amorphous indium gallium zinc oxide with an atomic ratio of In:Ga:Zn = 2:1:3, O atom (bonded to 2 In, 1 Ga and 1 Zn; 2.44 Å from the defect) at interstitial H (charge -1; as H on metal; nearest metals Zn at 1.9 Å, In at 1.9 Å, Zn at 2.1 Å, Zn at 2.2 Å and In at 3.4 Å) / r2SCAN (remark: not checked against measurements; a learned potential made the glass; usually not the lowest form at this charge; includes a lasting rearrangement of the glass; without the cell's charged background, about 0.2 eV higher per unit of positive charge; with the core hole its sign may differ) / O 1s BE shift (initial state only) vs. mean O BE of the defect-free film 0.29 eV / O 1s binding energy shift in the initial-state approximation, relative to the same atom without the defect -0.40 eV